Compound & Space group & System & Functional & Remark & Computed bandgap energy [eV] & measured \\
\hline
Zn$_{3}$S$_{2}$Se & P3m1 & - & HSE06@PBE & - & 2.67 & - \\
Si$_{5}$Ge$_{3}$ & P-43m & uniaxially strained by -0.75% along [110] & r2SCANh & - & 1.06 & - \\
cubic gallium phosphide & - & (110)-plane biaxial strain: -1% & PBEsol & - & 1.30 & unstrained GaP (sphalerite, F-43m): band gap = 2.24 eV (298 K) \\
Bi2TeSe & P3m1 & - & HSE06@PBE & doubtful: the step to a band edge, which was taken from another method's bands, may not hold here & 0.39 & - \\
NbSeTe & P6$_{3}$mc & - & LDA & - & 0.00 & - \\
W$_{2}$SSe$_{3}$ & P2/m & (001)-plane biaxial strain: -1% & HSE06@PBE & - & 1.26 & - \\
ScBiO$_{2}$Te & I4mm & ε$_{biax}$ = -3% in the (110) plane, all other strains zero & r2SCAN0 & - & 2.29 & - \\
K2Hg3Ge2S8 & C2 & +2.25% shear strain between [001] and [010] & PBE0@PBE & - & 3.14 & unstrained K2Hg3Ge2S8 (monoclinic, C2): band gap = 2.7 eV \\
AuTlCl$_{4}$ & C2/m & - & RPBE & - & 0.00 & - \\
Sr$_{2}$ZrSnO$_{6}$ & I4/m & - & HSE06@PBE & - & 6.04 & - \\
CaZn$_{2}$P$_{2}$ & P-3m1 & ε$_{biax}$ = +3% in the (10-10) plane, all other strains zero & PBE0 & - & 2.01 & - \\
InAlN$_{2}$ & P3m1 & P3m1-ordered, unlike-pair fraction 12% & HSE06 & - & 0.87 & Al0.5In0.5N (alloy, wurtzite, P63mc): optical gap = 2.56 eV (film, sputtered on sapphire, degenerate n-type 10^20-10^21 cm-3, Burstein-Moss shifted) \\
MgZn$_{7}$S$_{6}$Se$_{2}$ & P3m1 & (0001)-plane biaxial strain: -3% & HSE06 & - & 2.67 & - \\
Cd2ZnS2Se & I-4m2 & -1% biaxial strain in the (001) plane & PBE0@PBE & - & 2.70 & - \\
titanium orthosilicate (TiSiO$_{4}$) & P6$_{3}$mc & with the lattice vectors of SnSiO$_{4}$ & PBE0+D3(BJ)-ATM & - & 6.08 & - \\
Hf$_{3}$ZrSe$_{8}$ & - & 2D form, both in-plane lattice constants changed by +0.75% & r2SCAN & - & 1.05 & - \\
ZrNb$_{3}$C$_{2}$N$_{2}$ & P-3m1 & P-3m1-ordered, unlike-pair fraction 25% & PBEsol & - & 0.00 & - \\
ScPtSb & F-43m & with the lattice vectors of YPtSb & PBE0 & - & 1.30 & - \\
BaSrTi2O6 & P4mm & +1.5% biaxial strain in the (001) plane & optB88-vdW & doubtful: the cell isn't fully relaxed & 1.72 & Ba0.5Sr0.5TiO3 (alloy, Pm-3m): optical gap = 3.2 eV (film, spin-coated at 8000 rpm on Si, annealed at 850 C, Tauc plot from reflectance) \\
TaNb$_{3}$N$_{4}$ & R-3m & - & revTPSS & - & 0.00 & - \\
BiSb$_{3}$Te$_{6}$ & - & 2D form & HSEsol & - & 1.04 & - \\
Lu$_{2}$CH$_{2}$ & I-4m2 & - & PBEsol & - & 0.48 & - \\
Ni$_{6}$Si$_{2}$Ge & P-6 & at 5 GPa & r2SCAN & - & 0.00 & - \\
CdZn$_{2}$Te$_{3}$ & I-4m2 & applied [001]–[110] shear of +3% & HSEsol & - & 1.82 & - \\